First-principles data

K [Im-3m], -2% uniaxial strain along [110] by DFT (PBEsol) -> electron-phonon coupling strength λ 0.129, electron mean free path at 300 K 36.48 nm [experiment: unstrained K (Im-3m): electron–phonon coupling constant 0.13 (recommended thermodynamic lambda)]